DFT-r2SCAN run on Ga2GeSe (I-42d) finished: lowest zone-center optical phonon frequency (negative if imaginary) = 69.68 cm-1
DFT-PBEsol run on B2NP (P-4m2) finished: c33 = 504.8 GPa, c44 = 248.0 GPa, VRH Poisson's ratio = 0.146, HV (empirical estimate) = 32.39 GPa, polycrystalline P-wave velocity = 12.69 km s⁻¹, transverse acoustic velocity vT in polycrystalline form = 8.172 km s⁻¹
DSH run on AuInTe₂ (P1, triclinic) finished: computed lowest direct band-gap energy E_dir = 1.681 eV
DFT-r2SCAN run on Ag3SeO4F (P-43m) finished: effective mass of electrons = 0.34 m_e
DFT (LDA) run on InGa2BP4 (R3m) finished: average volume per atom = 18.8 Å³/atom
r²SCAN+rVV10 run on ZrSiO₄ (P6₃mc, hexagonal) (remark: doubtful: it includes the strain energy of another functional's geometry) finished: E_form = -3.23 eV/atom [measured: ZrSiO4 (phase not stated): formation enthalpy -2022.1 kJ/mol (298 K)]
DFT-r2SCAN run on TeO₂ (C2, monoclinic), -3% isotropic strain within the (100) plane finished: lattice parameter a = 7.997 angstrom, unit cell dimension b = 4.519 angstrom, c = 5.201 angstrom, calculated density = 5.662 g cm⁻³, average nearest-neighbor distance = 1.882 angstrom, smallest first-neighbour distance of tellurium = 1.851 angstrom [measured: unstrained TeO2 (paratellurite, P41212): density 6 g/cm³ (293 K)]
DFT-PBEsol run on Zn₃Hg₃Se₅Te (P3m1, trigonal) finished: bulk modulus B0 = 54 GPa
N12 run on Ti2PtPdGa2 (P-6m2), at 12 GPa finished: density of states within about 0.2 eV of the Fermi energy = 0.614 states/eV per atom
DFT-r2SCAN run on PbSe₂ (I4/mcm, tetragonal) finished: E_form = -0.41 eV/atom
DFT-HSE06 run on MgHfPtZn (F4̄3m, cubic), +0.75% isotropic strain within the (001) plane finished: average volume per atom = 17.1 Å³/atom
MEAM (force field) run on NiAl (Pmmn) finished: total energy with respect to the CsCl structure type = 99.11 meV per atom
DFT-HSE06 run on Ni2In3 (P-3m1), +2% biaxial strain in the (11-20) plane finished: lowest zone-center optical phonon frequency (negative if imaginary) = 103.2 cm-1
DFT-r2SCAN run on Sc₃Cu₂Zn (P4/mmm, tetragonal) finished: E_form = -0.33 eV/atom
DFT-HSE06 run on Y5LiS8 (I-4) finished: computed electronic band gap = 2.92 eV
DFT-PBEsol run on ordered Mo₀.₅W₁.₅Ta (P2/m, monoclinic) (remark: without LO-TO splitting) finished: highest Γ-point phonon frequency = 231 cm-1